At the r²SCAN with HSE06 band edges level, a silver interstitial (Ag_i) in rhombohedral Ag3NSeO3 (space group #161) (chemical potentials set by the host's decomposition products) shows a formation energy with Fermi level in mid gap of 1.04 eV. At the r²SCAN+rVV10 with HSE06 band edges level, a lanthanum atom occupying a barium lattice site (LaBa) in orthorhombic BaIn2Se4 (space group #70) (8a site (0.12, 0.12, 0.12), most favorable growth conditions for the defect) (remark: further charges may be stable) shows a formation energy with Fermi level in mid gap of -0.10 eV.